Simulation summary

r2SCAN+D3(BJ) gives TiNbVW (space group F-43m, #216) (at p = 4.5 GPa) a volume per atom of 15.3 Å³/atom. MACE-MPA-0 (machine-learned potential) predicts that CuNi2Co3 (space group P4/mmm, #123) has a volume per atom of 11.1 Å³/atom. rigid-ion Morse (force field) gives ScZnAlO4 (space group R3m) (+2.4% uniaxial strain along [0001]) a volume per atom of 10.7 Å³/atom. DFT (LDA) predicts that InGa3PSbAs2 (space group Pmm2, #25) has a volume per atom of 24.1 Å³/atom. PET-MAD-S 1.6 (machine-learned potential) predicts that Mg2Cd2ZnS5 (space group Imm2, #44) has a volume per atom of 23.0 Å³/atom. r2SCAN+SOC predicts that LaPtNiZn (space group R3m, #160) has a volume per atom of 19.6 Å³/atom. DFT-PBEsol gives Ba2CaSrNb2O9 (space group P-3m1, #164) a volume per atom of 15.1 Å³/atom. PET-OMat-S (machine-learned potential) gives VFe4 (space group I4/mmm, #139) a volume per atom of 11.8 Å³/atom.